Simulation summary

A silicon vacancy paired with an interstitial hydrogen atom in 4H-SiC (No. 186) (4H polytype, charge -1, C3v symmetry, atom: the defect's H, with 1 C as neighbours) was studied in DFT-r2SCAN (remark: the ground state's spin is unsure), where its on-site force constant (stiffest axis, with all other atoms held) equals 31.4 eV/Å², its on-site force constant (middle axis, with all other atoms held) equals 3.44 eV/Å², its on-site force constant (softest axis, with all other atoms held) equals 3.39 eV/Å² and its harmonic zero-point energy with H less that with D equals 85 meV. Within DFT-r2SCAN, interstitial C next to interstitial F in diamond cubic Si (Fd-3m) (charge -1, Cs symmetry, atom: the defect's C, with 3 Si as neighbours) (remark: further local modes may be missing) is found to have an on-site force constant (stiffest axis, with all other atoms held) of 34.3 eV/Å², an on-site force constant (middle axis, with all other atoms held) of 29.6 eV/Å² and an on-site force constant (softest axis, with all other atoms held) of 2.60 eV/Å². Within DFT-r2SCAN, a barium atom occupying a hafnium lattice site paired with a carbon atom occupying an oxygen lattice site in monoclinic HfO2 (charge +2, at a 3-fold site of O, C1 symmetry, atom: the defect's C, with 2 O and 2 Hf as neighbours) (remark: the structure may be metastable in r2SCAN) is found to have an on-site force constant (stiffest axis, with all other atoms held) of 52.6 eV/Å², an on-site force constant (middle axis, with all other atoms held) of 43.5 eV/Å² and an on-site force constant (softest axis, with all other atoms held) of 13.0 eV/Å². Within DFT-r2SCAN, Ge on Si's site next to interstitial H in alpha-quartz SiO2 (P3221) (charge -1, C1 symmetry, atom: the defect's H, with 1 O as neighbours) (remark: the structure may be metastable in r2SCAN) is found to have an on-site force constant (stiffest axis, with all other atoms held) of 37.9 eV/Å², an on-site force constant (middle axis, with all other atoms held) of 3.40 eV/Å², an on-site force constant (softest axis, with all other atoms held) of 2.16 eV/Å² and a harmonic zero-point energy with H less that with D of 87 meV.